DFT results

r²SCAN predicts that cubic Ru1 Ta2 W1 in Fm$\bar{3}$m has a Ta 5d projected DOS at the Fermi level (states/eV per Ta atom) of 0.16, a W 5d projected DOS at the Fermi level (states/eV per W atom) of 0.24 and a Ru 4d projected DOS at the Fermi level (states/eV per Ru atom) of 0.14.